DFT results

At the PBEsol on rescaled r²SCAN geometries level, a freestanding 0.89 nm (100) film of TaC (Fm-3m, cubic) (thickness of 4 atomic planes) shows a N(E_F) of 0.290 states/(eV atom).
At the PBEsol on rescaled r²SCAN geometries level, a free-standing 0.8 nm diameter [110] nanowire of Pt2Si (I4/mmm) (18 atoms per repeat, as Pt12Si6) shows a N(E_F) of 0.400 states/(eV atom).
According to r²SCAN on PBEsol geometries, amorphous Ta48Ti12N40 (melt-quenched) (remark: one sample is partly crystalline; a learned potential made the glass) has a DOS at the Fermi level of 0.40 states/(eV atom).
At the r²SCAN on PBEsol geometries level, C atoms randomly occupying interstitial sites in CoSi (P213, cubic) (concentration of 6.2 per 100 lattice sites, magnetic moments initialized parallel) (remark: the interstitials may not be on their most stable site; a cell changed shape, which a film might not allow; not fully relaxed; this functional tends to overestimate metals' moments) shows a N(E_F) of 0.31 states/(eV atom).
According to PBEsol + non-self-consistent spin-orbit coupling on rescaled r²SCAN geometries, an isolated [110] nanowire with a diameter of 0.64 nm, made of Mo3Si (Pm-3n, cubic) (15 atoms per unit cell, composition Mo11Si4) (remark: functionals differ widely on its moments; its moments gain little, and may vanish with more k-points) has a N(E_F) of 0.990 states/(eV atom).
At the r²SCAN level, a freestanding 1.11 nm (10-10) film of Al3Ni2 (P-3m1, trigonal) (10 atomic planes, top and bottom surfaces terminated by aluminum) shows a N(E_F) of 0.238 states/(eV atom).
According to r²SCAN on PBEsol geometries, Hf randomly substituted for Al in AlNi (Pm-3m, cubic) (Al-site fraction 6%, overall site fraction 2.8/100) has a N(E_F) of 0.37 states/(eV atom).
At the r²SCAN on PBEsol geometries level, amorphous Ta36Si24C40 (melt-quenched) (remark: some light atoms bonded to each other; a learned potential made the glass) shows a DOS at the Fermi level of 0.30 states/(eV atom).
At the PBEsol on rescaled r²SCAN geometries level, an isolated [0001] nanowire with a diameter of 1.25 nm, made of Al3Pt2 (P-3m1, trigonal) (40 atoms per unit cell, composition Al24Pt16) shows a N(E_F) of 0.401 states/(eV atom).
According to r²SCAN on PBEsol geometries, randomly placed Sn atoms on Al sites in Al (Fm-3m) (5.8 per 100 lattice sites) has a N(E_F) of 0.39 states/(eV atom).
At the GGA-PBEsol level, randomly placed Si atoms on Cr sites in Cr3Si (Pm-3n) (6.2 per 100 lattice sites, or 8% of the Cr sites, begun with parallel moments) shows a N(E_F) of 0.73 states/(eV atom).
According to RPBE on rescaled r²SCAN geometries, a freestanding 4.91 nm (110) film of Mo (Im-3m, cubic) (thickness of 22 atomic planes) has a N(E_F) of 0.660 states/(eV atom).
According to r²SCAN on PBEsol geometries, Ir24Ta36N40 (amorphous) (liquid-quenched) (remark: its elements have begun to separate, so it may depend on the cell's size; a learned potential made the glass) has a DOS at the Fermi level of 0.33 states/(eV atom).
At the r²SCAN level, a freestanding 0.21 nm (100) film of W2N (I41/amd, tetragonal) (1-atom-thick layer) (remark: magnetic here, unlike the bulk, perhaps spuriously) shows a N(E_F) of 0.759 states/(eV atom).
According to PBEsol on rescaled r²SCAN geometries, a free-standing 3.1 nm thick (110) film of PtAl (P213) (54 atomic layers, both faces Al-terminated and cut 0.65 Å above the next Al/Pt layer) has a N(E_F) of 0.228 states/(eV atom).
At the PBEsol on rescaled r²SCAN geometries level, a freestanding 1.86 nm (101) film of Al3Ru2 (I4/mmm, tetragonal) (31 atomic planes, both surfaces truncated at the Al plane 0.58 Å above the next Al plane) shows a N(E_F) of 0.377 states/(eV atom).